DFT results

* Sc2Y2AlN5 [R3m], neutral Y vacancy (site 2 of 2), 30-atom cell, from the pure elements: GGA-PBEsol formation energy 8.20 eV
* K6 Mg1 O4 [P6<sub>3</sub>mc], neutral point defect K<sub>Mg</sub>, 44-site supercell, all Δμ = 0 relative to the elemental phases: optB88-vdW (remark: doubtful: it includes the strain energy of another functional's geometry) formation energy 4.54 eV
* Hf1 Se1 Te1 [P3m1], neutral point defect V<sub>Hf</sub>, 27-atom simulation cell: rev-vdW-DF2 density of states within about 0.4 eV of the Fermi level 0.341 states/eV per atom
* Hf3TiNb2N6 [C2/m], (100) surface, 20.0 Å film: RPBE work function 2.14 eV
* Ga2 Se1 Te1 [P6<sub>3</sub>mc], 2D form, 3L: r2SCAN+D3(BJ) (remark: doubtful) ionization energy 5.69 eV
* In3 N4 Sc1 [Pm-3m]: GGA-PBEsol volume 12.2 Å³ per atom
* C3 Ge2 Si4 Sn1 [P3m1]: GFN1-xTB (tight binding) elastic constant C33 246.8 GPa, elastic constant C44 38.11 GPa, Poisson's ratio (Hill average) 0.307, Vickers hardness (empirical estimate) 7.633 GPa
* xenotime-type ScPO<sub>4</sub> (110) surface, 9.4 Å thick: GGA-PBE surface energy 0.75 J/m²
* HfZr2TiO8 [Pm], neutral H interstitial, 24-atom cell, from the pure elements: GGA-PBEsol (remark: doubtful: it includes the strain energy of another functional's geometry) formation energy 2.41 eV
* Hf1 Se4 Ta1 [P2/m]: PBE+D3(BJ) volume 22.3 Å³ per atom
* Cu2Sb [P4/nmm], Pb substituting for Sb, 1 in 8: AM05 density of states within about 0.4 eV of the Fermi level 0.300 states/eV per atom
* Ga1 In1 Se2 [P-3m1], point defect Pb<sub>In</sub>, 12.5% Pb doping, -1.2% biaxial strain in the (0001) plane: PBE0 theoretical widest gap near the Fermi level 0.434 eV, theoretical gap between filled and empty levels 0.000 eV
* Nb1 O5 V1 (010) surface [Cm], 3.7 Å thick: PET-MAD-S 1.6 (machine-learned potential) surface energy 0.57 J/m²
* Pd1 Se1 [P-3m1], point defect Au<sub>Pd</sub>, 1 in every 18 substituted: SevenNet-0 (machine-learned potential) substitution energy 0.85 eV
* Au1 In2 Sn2 [C2]: r²SCAN lattice constant a 6.533 Å, lattice constant b 11.97 Å, lattice constant c 6.420 Å
* W3MoS8 [Pmm2], neutral W vacancy (site 3 of 3), 24-atom cell, from the pure elements: PBE+D3(BJ) formation energy 6.68 eV